Calculated properties

| Formula | Space group | Theory | Heat of formation [eV atom⁻¹] |
|---|---|---|---|
| RbCeHgO3 | Cm | DFT (r2SCAN) | -2.28 |
| MoCuO3 | No. 15 | DFT (r2SCAN) | -1.60 |
| Zr2Y3N4 | No. 164 | r2SCAN+rVV10 | -1.80 |
| beta-Cu2As2O7 | - | r2SCAN+U | -1.20 |
| Y2CaH6 | No. 71 | r2SCANh | -0.75 |
| Au2BaS2 | No. 141 | DFT (r2SCAN) | -1.10 |
| ZrBa2O3 | No. 71 | DFT (r2SCAN) | -2.88 |
| AgIr | No. 129 | DFT (r2SCAN) | 0.19 |
| Li8FeCo7Ge8 | P-4m2 | DFT (r2SCAN) | -0.21 |
| NbTaAg2Te5 | No. 69 | r2SCAN+rVV10 | -0.07 |
| V3Lu2Ge4 | No. 62 | DFT (r2SCAN) | -0.66 |
| Cu3GdO3 | No. 13 | DFT (r2SCAN) | -1.62 |
| CuLa2SiN4 | No. 82 | DFT (r2SCAN) | -0.94 |
| In3K | No. 119 | DFT (r2SCAN) | -0.21 |
| TiO2(N2O4) | P-1 | r2SCAN+U+rVV10 | -1.24 |
| Pd2CaBaO5 | No. 4 | DFT (r2SCAN) | -1.70 |